At the Eliashberg theory (on r2SCAN's linear response, with PBEsol's spin-orbit correction) level, PtTe in R-3m shows a product of λ and the phonons' mean square energy in r2SCAN, with any correction for spin-orbit coupling of 65 meV² and a logarithmic mean energy of the phonons that couple of 9.5 meV. At the Boltzmann equation in r2SCAN level, CdLi₂SiTe₄ in I-42m shows a share of the lattice thermal conductivity that is tunnelling between modes at 300 K by the Boltzmann equation in r2SCAN of 1.80 %, a ratio of the best direction's lattice thermal conductivity to the worst's at 300 K by the Boltzmann equation in r2SCAN of 1.67, a lattice thermal conductivity in its worst direction at 300 K by the Boltzmann equation in r2SCAN of 2.45 W/(m K), a mean width of the phonons, as a share of their frequency, at 300 K by the Boltzmann equation in r2SCAN of 1.38 % and a mean lattice thermal conductivity in r2SCAN at 300 K of 3.5 W/(m K). At the HSE06 level, Ta₂ZrO₇ in Pa-3 shows a net moment of 0.0 μB per atom. According to r2SCAN, rock-salt CaO in Fm-3m has a lattice thermal conductivity in its best direction at 300 K by the Boltzmann equation in r2SCAN of 28.28 W/(m K). According to HSE06, Nd2O3 in R-3c has an energy of formation of -3.4 eV per atom. Experimentally, Nd2O3 (P-3m1) has a formation enthalpy of -442 kcal/mol (298 K). At the r2SCAN level, ZrSc₃N₄ in Cmmm shows a bulk modulus of 226 GPa. According to r2SCAN, from the Fermi surface, Li2CuSn in Fm-3m has a mean plasma frequency of 7.51 eV. At the r2SCANh level, K₃Ta₃O₁₂B₂ in P-62m shows an energy of formation of -2.9 eV per atom. At the r2SCAN+rVV10 level, the (11-1) surface of Cu2B2SeS3 in C2 shows a surface energy of 0.5 J/m². According to r2SCAN, Ti3ZnN in Cmcm has a London penetration depth without defects in r2SCAN, with any correction for spin-orbit coupling of 71 nm, a coherence length without defects in r2SCAN, with any correction for spin-orbit coupling of 834 nm, a product of λ and the phonons' mean square energy in r2SCAN, with any correction for spin-orbit coupling of 369 meV² and a logarithmic mean energy of the phonons that couple in r2SCAN, with any correction for spin-orbit coupling of 25.1 meV. At the r2SCAN level, a beta-lead dioxide(101) slab in P4₂/mnm shows a surface energy of 1.0 J/m². At the HSE06 level, Zn₃TeS₂ in Imm2 shows a calculated least direct gap of 2.20 eV. According to r2SCAN, Bi₂Si₃O₉ in P6₃/m has a bulk modulus of 58 GPa. At the r2SCAN+D4 level, Si₂Se in Cmcm shows a share of the heat-carrying phonons' scattering that is by four-phonon collisions at 300 K by the Boltzmann equation in r2SCAN of 12.2 % and a free path beyond which half of the heat is carried at 300 K by the Boltzmann equation in r2SCAN of 53.1 nm. At the r2SCAN level, Al₁₀Fe₂Lu in Cmcm shows a shear modulus of 77 GPa and a Young's modulus of 191 GPa. According to r2SCAN, NiMg₃O₄ in Pm-3m (remark: without scattering by spins) has a lattice thermal conductivity along a at 300 K by the Boltzmann equation in r2SCAN of 39.43 W/(m K), a lattice thermal conductivity along b at 300 K by the Boltzmann equation in r2SCAN of 39.43 W/(m K), a lattice thermal conductivity along c at 300 K by the Boltzmann equation in r2SCAN of 39.43 W/(m K), a mean lattice thermal conductivity with one isotope of each element at 300 K by the Boltzmann equation in r2SCAN of 41.73 W/(m K) and a lattice thermal conductivity in its best direction at 300 K by the Boltzmann equation in r2SCAN of 39.43 W/(m K). At the r2SCAN level, the (111) surface of Ti4Cu2O in Fd-3m shows a surface energy of 2.1 J/m². At the r2SCAN+rVV10 level, neodymium oxycarbonate in Cmcm shows a density of 5.87 g/cm³ and an energy above competing phases of -66 meV/atom. Experimentally, Nd2O2(CO3) (P63/mmc) has a density of 5890 kg/m³. According to r2SCAN+rVV10, Cd4GeSe6 in Cc has a net moment of 0.0 μB per atom. According to r2SCAN, CrScOSe₂ in Pnma has an energy of formation of -1.9 eV per atom. At the r2SCAN+rVV10 level, In₂As₂Te₅ in P-3m1 shows a density of 6.48 g/cm³, an energy above competing phases of 98 meV/atom, a cohesive energy of 2.78 eV/atom and a states at Fermi level of 0.37 per eV per atom. According to HSE06, Zn3BeSe4 in I-42m has a calculated least direct gap of 2.91 eV, a density of 5.04 g/cm³ and an energy above competing phases of 13 meV/atom. At the r2SCAN level, PdMnO₄ in Cmmm shows an energy of formation of -1.2 eV per atom. At the r2SCAN+rVV10 level, a Sn₃Te₂Se(10-12) slab in P-3m1 shows an ionization potential of 4.2 eV.